First-principles data

[r2SCAN meta-GGA] NbVB2 (space group Amm2): magnetization M = 0.00 μB per atom